First-principles data

Zr2Ag2In3Sn in Fmmm by MS-PBEl → electronic density of states near the Fermi level (within about 0.4 eV) 0.351 states/eV per atom
Au2Pd3Pt in P4/mmm by DFT-PBEsol → electronic density of states near the Fermi level (within about 0.4 eV) 1.120 states/eV per atom
Mo3NbSe7Te in P1, W_Mo defect (next to 5 Se and 1 Te), 1 out of 6 by r²SCAN+D3(BJ)-ATM → electronic density of states near the Fermi level (within about 0.4 eV) 0.356 states/eV per atom
TaTiSr2O6 in Fm-3m, neutral Sr_Ti defect, calculated in a cell of 40 atoms by DFT-r2SCAN → electronic density of states near the Fermi level (within about 0.4 eV) 0.119 states/eV per atom
Sr2Pd3AuGa4 in P-4m2, In substituting for Ga (site 1 of 3), 1 in 16 by r²SCAN+rVV10 → electronic density of states near the Fermi level (within about 0.4 eV) 0.471 states/eV per atom
CuCo4Ti3 in R-3m, neutral V_Co defect (next to 6 Co, 1 Cu and 7 Ti), calculated in a cell of 32 atoms by DFT-r2SCAN → electronic density of states near the Fermi level (within about 0.4 eV) 0.611 states/eV per atom
BaMo3Se3 in P63/m by vdW-DF-cx → electronic density of states near the Fermi level (within about 0.4 eV) 0.537 states/eV per atom
PtLaGe2 in P2_1/m, Sn_Ge defect (3-fold site), 1 out of 16 by DFT-HSE06 → electronic density of states near the Fermi level (within about 0.4 eV) 0.309 states/eV per atom